## L12 Pd3Sn (space group Pm-3m), Rh on the Pd site, 1 of 24 replaced
r2SCAN results
a-axis length: 4.005 Å
average distance from the dopant site to its 12 nearest neighbors: 2.822 Å
relative change in volume per atom: -0.264 %

## Zr2Fe2In (space group P4/mbm), Ti on the Zr site, 1 of 12 replaced
r2SCAN results
remark: doubtful
a-axis length: 7.231 Å
lattice parameter c: 3.424 Å
average distance from the dopant site to its 6 nearest neighbors: 2.665 Å
relative change in volume per atom: -1.057 %

## V3WAl2C2 (space group P3m1)
r2SCAN results
a-axis length: 2.921 Å
lattice parameter c: 13.21 Å
mass per unit volume: 7.057 g/cc
mean nearest-neighbor separation: 2.202 Å
closest atom–atom distance: 2.005 Å

## Ca6As3O2 (space group Fmmm)
r2SCAN results
a-axis length: 6.478 Å
unit-cell parameter b: 6.479 Å
lattice parameter c: 23.47 Å

## NbCoAl (space group I4mm), vanadium on the Nb site, 1 of 9 replaced
r2SCAN results
a-axis length: 2.889 Å
lattice parameter c: 10.11 Å
average distance from the dopant site to its 14 nearest neighbors: 2.841 Å
relative change in volume per atom: -1.012 %

## Ni3AgCo2Sn2 (space group Pm)
PBEsol results
a-axis length: 4.649 Å
unit-cell parameter b: 4.305 Å
lattice parameter c: 5.314 Å
mass per unit volume: 9.981 g/cc
mean nearest-neighbor separation: 2.561 Å
average nearest-neighbor distance around Co (CN = 12): 2.654 Å

## Hf6In5Sb (space group Cmmm), Tl on the In site (site 2 of 3), 1 of 15 replaced
r2SCAN results
a-axis length: 4.418 Å
unit-cell parameter b: 13.33 Å
lattice parameter c: 8.757 Å
average distance from the dopant site to its 12 nearest neighbors: 3.142 Å
relative change in volume per atom: 0.165 %

## Bi2O3 (space group P31c)
PBEsol results
a-axis length: 7.681 Å
lattice parameter c: 5.999 Å
mass per unit volume: 10.10 g/cc
mean nearest-neighbor separation: 2.149 Å
average nearest-neighbor distance around O (CN = 3): 2.297 Å
measured: Bi2O3 (monoclinic, P21/c): density 9200 kg/m³

## CsH4AlO2F4 (space group C2/c)
HSE06 results
a-axis length: 11.53 Å
unit-cell parameter b: 6.745 Å
lattice parameter c: 8.914 Å

## LuS2 (space group C2/m)
HSE06 results
a-axis length: 8.719 Å
unit-cell parameter b: 4.185 Å
lattice parameter c: 7.195 Å
mass per unit volume: 6.075 g/cc
mean nearest-neighbor separation: 2.475 Å
average S nearest-neighbor distance: 2.370 Å

## PbTiO3 (space group C2/c), Sn on the Pb site (site 2 of 2), 1 of 8 replaced
PBEsol results
a-axis length: 11.32 Å
unit-cell parameter b: 10.29 Å
lattice parameter c: 6.019 Å
average distance from the dopant site to its 4 nearest neighbors: 2.240 Å
relative change in volume per atom: -0.747 %

## Cs2GeCl5Br (space group I4mm), Se on the Br site, 1 of 4 replaced
r2SCAN results
a-axis length: 7.468 Å
lattice parameter c: 10.18 Å
avg. dopant–NN distance: 2.412 Å
relative change in volume per atom: 0.012 %

## BaCaLa (space group P4/nmm)
r2SCAN results
a-axis length: 4.028 Å
lattice parameter c: 17.71 Å
mass per unit volume: 3.655 g/cc
mean nearest-neighbor separation: 3.856 Å
closest atom–atom distance: 3.628 Å

## CuHfNS (space group R-3m), I on the S site, 1 of 8 replaced
r2SCAN results
a-axis length: 3.666 Å
lattice parameter c: 30.22 Å
average distance from the dopant site to its 4 nearest neighbors: 2.915 Å
relative change in volume per atom: 4.617 %

## Co2HfSi2 (space group I4/mmm), As on the Co site, 1 of 10 replaced
r2SCAN results
a-axis length: 3.702 Å
lattice parameter c: 9.718 Å
average distance from the dopant site to its 4 nearest neighbors: 2.411 Å
relative change in volume per atom: 1.942 %

## HfTiPtS6 (space group P3m1), As on the S site (site 6 of 6), 1 of 24 replaced
r2SCAN+D3(BJ) results
a-axis length: 3.530 Å
lattice parameter c: 16.65 Å
average distance from the dopant site to its 3 nearest neighbors: 2.664 Å
relative change in volume per atom: -0.930 %

## AlAs, Ir on the Al site, 1 of 27 replaced
r2SCAN results
a-axis length: 5.674 Å
average distance from the dopant site to its 4 nearest neighbors: 2.404 Å
relative change in volume per atom: -0.215 %

## HfZr2Ti5N4 (space group Pmm2)
r2SCAN results
a-axis length: 3.133 Å
unit-cell parameter b: 7.379 Å
lattice parameter c: 7.131 Å

## VMoO5 (space group P4/n), Ta substituting for Mo, 1 in 4
PBEsol results
a-axis length: 6.585 Å
lattice parameter c: 4.464 Å
average distance from the dopant site to its 4 nearest neighbors: 1.843 Å
relative change in volume per atom: 0.945 %

## MgCd2ZnO4 (space group Cm), La on the Mg site (site 1 of 2), 1 of 4 replaced
r2SCAN results
a-axis length: 12.40 Å
unit-cell parameter b: 3.480 Å
lattice parameter c: 12.19 Å
average distance from the dopant site to its 4 nearest neighbors: 2.307 Å
relative change in volume per atom: 3.590 %

## Fe3Al2Si (space group P-3m1), Ru on the Fe site (8-fold site), 1 of 27 replaced
PBEsol results
a-axis length: 3.963 Å
lattice parameter c: 4.868 Å
average distance from the dopant site to its 8 nearest neighbors: 2.468 Å
relative change in volume per atom: 0.729 %

## CsHg2InSe4 (space group I222), S substituting for Se, 1 in 16
HSE06 results
a-axis length: 6.877 Å
unit-cell parameter b: 8.668 Å
lattice parameter c: 9.608 Å
average distance from the dopant site to its 2 nearest neighbors: 2.420 Å
relative change in volume per atom: -0.544 %

## Co4NiCu (space group R3), Al substituting for Co (next to 6 Co, 3 Cu and 3 Ni), 1 in 16
r2SCAN results
a-axis length: 4.292 Å
lattice parameter c: 12.32 Å
average distance from the dopant site to its 12 nearest neighbors: 2.512 Å
relative change in volume per atom: 0.937 %

## CuSO4 (space group P-42c)
PBEsol results
a-axis length: 4.695 Å
lattice parameter c: 7.171 Å
mass per unit volume: 3.354 g/cc
mean nearest-neighbor separation: 1.570 Å
closest atom–atom distance: 1.492 Å
measured: CuSO4 (chalcocyanite, Pnma): density 3.902 g/cm³ (synthetic, from X-ray cell)

## WIrRh, (010) film, about 9 Å thick (on the ordered crystal's own axes)
PBEsol results
a-axis length: 4.758 Å
unit-cell parameter b: 4.771 Å
mean nearest-neighbor separation: 2.605 Å
distance between the outermost atomic planes: 6.456 Å

## ordered W1.5Mo1.5Al (space group Pmm2), Hf on the W site (site 1 of 2), 1 of 12 replaced
r2SCAN results
a-axis length: 4.945 Å
unit-cell parameter b: 5.010 Å
lattice parameter c: 4.972 Å
average distance from the dopant site to its 14 nearest neighbors: 2.915 Å
relative change in volume per atom: 0.976 %

## Pt2B (space group Fddd)
r2SCAN results
a-axis length: 6.668 Å
unit-cell parameter b: 8.786 Å
lattice parameter c: 10.76 Å

## Ti3Pd2 (space group P4/mmm)
r2SCAN results
a-axis length: 2.869 Å
lattice parameter c: 19.19 Å
mass per unit volume: 7.491 g/cc
mean nearest-neighbor separation: 2.781 Å
closest atom–atom distance: 2.767 Å

## MgAgZn2 (space group I4/mmm), Ga on the Zn site, 1 of 16 replaced
r2SCAN results
remark: doubtful: the k-mesh, or the interpolation on it, may be too coarse
a-axis length: 4.050 Å
lattice parameter c: 7.855 Å

## Ti2AlN MAX phase, Co on the Al site, 1 of 8 replaced
r2SCAN results
a-axis length: 2.971 Å
lattice parameter c: 13.53 Å
average distance from the dopant site to its 12 nearest neighbors: 2.868 Å
relative change in volume per atom: -1.124 %

## BeCd3Te4 (space group P-43m)
HSE06 results
a-axis length: 6.324 Å

## rutile-type IrO2, Re on the Ir site, 1 of 8 replaced
r2SCAN results
a-axis length: 4.504 Å
lattice parameter c: 3.159 Å
average distance from the dopant site to its 6 nearest neighbors: 1.947 Å
relative change in volume per atom: 0.634 %